Calculations on a freestanding (100)-oriented tetragonal Hf$_{0.5}$Zr$_{0.5}$O$_2$ (P42/nmc) thin film with a thickness of 8 cation layers (indexing cell 3.6 × 3.6 × 5.2 Å, alternate-plane Hf/Zr order, substitution per face: 3 NH for O per 37 Å²) with PBEsol on r2SCAN+rVV10 geometries (remark: not checked against measurements; it may have no barrier to the lower form; sensitive to the arrangement of H; only metastable) yield an absolute electrostatic potential energy difference between the vacuum regions on either side of the slab of 0.00 eV.
With LDA on r2SCAN+rVV10 geometries, we obtain for an M-phase (P21/c) ZrO$_2$ (111) film with 5 layers of metal ions and vacuum on both sides (49 Å² surface cell, 4 H$_2$O added to each of the top and bottom faces) (remark: not checked against measurements; sensitive to the arrangement of H) an absolute electrostatic potential energy difference between the vacuum regions on either side of the slab of 0.00 eV.
Calculations on a free-standing (010) slab of polar orthorhombic (Pca21) HfO$_2$ with 8 cation layers (polar c axis, coverage of 2 H$_2$O per 26 Å² on each face) with r2SCAN on r2SCAN+rVV10 geometries (remark: not checked against measurements; sensitive to the arrangement of H) yield an absolute electrostatic potential energy difference between the vacuum regions on either side of the slab of 0.00 eV.